r²SCAN+rVV10 run on NdVO4 in I41/amd (remark: 4f moments left out) finished: total magnetic moment per atom = 0.00 μ_B/atom
HSE06 hybrid DFT run on YCuSe2 in P3m1 finished: calculated minimum direct band gap = 2.54 eV, density ρ = 5.49 g/cm^3, signed distance to the hull of all other phases (positive above) = 8 meV/atom; vs lab value: YCuSe2 (trigonal, P-3): density = 5.57 g/cm³ (X-ray)
r2SCAN meta-GGA run on PbSiF6 in R-3m finished: bulk modulus = 74 GPa
r2SCAN meta-GGA run on corundum-type V2O3 in R-3c finished: density ρ = 5.02 g/cm^3, E_coh = 6.22 eV per atom, N(EF) = 0.369 per eV per atom; vs lab value: density = 5.0216 g/cm³ (karelianite, X-ray density), cohesive energy = 6.21 eV per atom (heats of formation)